Computed values

orthorhombic AgCd₂GaO₄ (#31); r2SCAN; calculated energy gap 0.31 eV
zinc-blende indium mononitride, -2.4% uniaxial strain along [111]; r2SCAN; unit-cell parameter a 4.985 Å; crystallographic density D_x 6.910 g/cm3; average distance from each atom to its closest neighbor 2.151 Å; shortest In–neighbor distance in the first coordination shell 2.151 Å; longest In bond length in the first coordination shell 2.162 Å; avg. transverse strain ε_T 0.617 %; vs observed: unstrained InN (cubic, F-43m): a = 4.98 Å (300 K), density 6.97 g/cm³ (X-ray)
cubic Y₆AlSnC₂ (#225); MACE-MPA-0 (machine-learned potential); formation enthalpy -0.57 eV/atom
trigonal Ga₂B₆N₅P₃ (#156), on the lattice of Al2B6N5P3; r2SCAN; average distance from each atom to its closest neighbor 1.706 Å; average distance from the Ga site to its first coordination shell 1.873 Å
LuYTa2O8 (P2); MACE-MPA-0+D3(BJ) (machine-learned potential); Hill-averaged shear modulus G_H 62.75 GPa; Hill-averaged Young's modulus 163.1 GPa; ν_VRH 0.299; speed of sound (longitudinal, polycrystalline) 5.045 km/s; isotropic aggregate V_S 2.700 km/s; elastic Debye temperature θ_D 390.9 K
tetragonal Ba₃Fe₂S₆ (#139); optPBE-vdW (remark: not the ground state); average volume per atom 25.5 Å³/atom
RhAsSe (P213), on the lattice of RhAsTe; DD-RSH-CAM; calculated energy gap 1.08 eV
monoclinic VRh (#10); r2SCAN; lowest zone-centre optic mode frequency (negative when imaginary) 120.7 cm-1
cubic gallium mononitride, -2.4% biaxial strain in the (001) plane; CHGNet 0.3.0 (machine-learned potential); energy relative to the unstrained structure 8.681 meV per atom; average in-plane stress (σ_xx + σ_yy)/2 (tensile > 0) -4.774 GPa
trigonal Ge₃C (#156); GFN1-xTB (tight binding); average volume per atom 18.6 Å³/atom
monoclinic Ba₃SrTe₂Br₄ (#6); LDA (VWN); calculated energy gap 2.54 eV
TaNbCu3Al3 (P4mm); PBEsol; electrical resistivity at 300 K 35.9 uOhm cm
Ba3SrZnCd (Amm2); r2SCAN; mean bond length at the Sr site for 9-fold coordination 3.835 Å
orthorhombic magnesium germanium diarsenide (#33); PET-MAD-S 1.6 (machine-learned potential); formation enthalpy -0.34 eV/atom
RuIr3 (Pm-3m); r2SCAN; crystallographic density D_x 20.07 g/cm3; average distance from each atom to its closest neighbor 2.706 Å; unit-cell parameter a 3.827 Å; minimum nearest-neighbour distance for Ru 2.706 Å
trigonal TlSiS₃ (#162), +1.5% biaxial strain in the (0001) plane, other dimensions held; vdW-DF3-opt1 (remark: without LO-TO splitting); highest Γ-point phonon frequency 503 cm-1